According to r²SCAN, Co2Cr [Cmcm, No. 63] (remark: without LO-TO splitting) has a highest zone-center phonon of 315 cm⁻¹.
At the HSEsol level, a (001)-oriented film of Cu3Ni (approximately 13 Å in thickness, {10-10}-oriented in the parent hexagonal frame, silver in place of the outermost copper) shows a work function of 4.5 eV.
At the HSE12s level, a vanadium dopant on a niobium site (site 1 of 2) in niobium diselenide (NbSe2) [P63/mmc, No. 194] (substituted fraction x = 1/12) shows a net spin moment of the cell of 3.12 μB and a largest spin moment on one atom of 2.286 μB.
According to r²SCAN, a (0001)-oriented surface of MnBa3N3 [P63/m, No. 176] (13.6 Å thick layer) has a work function of 2.4 eV.
At the r²SCAN level, a two-dimensional structure of Ga8Te3Se5 (remark: doubtful) shows an ionization energy of 5.8 eV.
At the TM level, the (110) surface of Ti2CrZn [P4/mmm] (8.7 Å film) shows a density of states within about 0.2 eV of the Fermi level of 1.344 states/eV per atom.
At the r²SCAN-L level, Pt3Cu16Au2Zn3 [P1] (close pair) shows a density of states within about 0.4 eV of the Fermi level of 0.342 states/eV per atom.
At the HISS level, a (11-20)-oriented surface of HgCaBr2 [R-3m, No. 166] (8.3 Å thick layer) (remark: doubtful: it includes the strain energy of another functional's geometry) shows a surface energy of 0.2 J/m².
According to HSE, the (100) surface of CrPtNi3 [C2/m] (6.3 Å film) has a work function of 4.5 eV.
According to TM, a (010)-oriented surface of VRbCl6 [C2/m, No. 12] (17.2 Å thick layer) has an ionization energy of 7.2 eV.
At the PBEsol+DMFT level, Fe2LaBa3O9 [P-3m1, No. 164] shows a largest lasting moment of a d shell in the paramagnet of 3.410 μB and a largest instantaneous moment of a d shell of 3.615 μB.
According to HISS+SOC, a (100)-oriented surface of β-silver aluminum oxide (13.4 Å thick layer) (remark: doubtful: it includes the strain energy of another functional's geometry) has a surface energy of 1.2 J/m².
According to HSE, a (001)-oriented surface of barite (barium sulfate) (7.1 Å thick layer) has a surface energy of 0.3 J/m².
At the r²SCAN-L level, a neutral missing indium atom (next to 3 Ca and 6 Mg) in InMgCa [P31m, No. 157] (27 atoms per supercell) shows a density of states within about 0.4 eV of the Fermi level of 0.564 states/eV per atom.
According to r²SCAN, a chromium dopant on a niobium site in cubic niobium monocarbide (substituted fraction x = 1/16) (remark: doubtful) has a substitution energy of 1.9 eV.
At the PET-OMat-S (machine-learned potential) level, the (11-20) surface of Ti2WMoC4 [R3m] (6.1 Å film) shows a surface energy of 2.6 J/m².
According to HSEsol, a (100)-oriented surface of MnInF3 [Ama2, No. 40] (4.1 Å thick layer) (remark: not the ground state) has a largest spin moment on one atom of 4.249 μB.
According to HSE, neutral platinum on the iridium site in IrPtBaGe2 [I-4m2, No. 119] (vs. pure elements, 25 atoms/cell) (remark: doubtful: it includes the strain energy of another functional's geometry) has a formation energy of 0.0 eV.
At the GGA-PBEsol level, a gallium dopant on a silicon site in PtRuCaSi2 [I-4m2, No. 119] (substituted fraction x = 1/10) shows a substitution energy of 0.7 eV.
According to GGA-PBEsol, PtZnCo7 [Imm2] (remark: doubtful) has an energy of mixing from PtZn8 and PtCo8 in the I4/mmm structure of 3.366 meV/atom.
At the GGA-PBEsol level, MgIn2Y3Zn3 [Amm2] shows a formation energy of -0.4 eV per atom.
At the r²SCAN+D3(BJ) level, a tin dopant on a hafnium site (10-fold site) in Hf3Te2 [I4/mmm, No. 139] (substituted fraction x = 1/15) shows a lattice constant a of 3.644 Å, a lattice constant c of 18.35 Å, a mean distance from the doped site to its 10 nearest neighbours of 3.134 Å and a change in volume per atom of -1.109 %.
According to PET-MAD-S 1.6 (machine-learned potential), In6Se3S5 [Cm, No. 8] has a bulk modulus of 57 GPa.
At the AM05+U level, a nickel dopant on a gallium site in hexagonal GaInO3 [P63/mmc, No. 194] (substituted fraction x = 1/8) shows a net spin moment of the cell of 3.003 μB and a largest spin moment on one atom of 2.094 μB.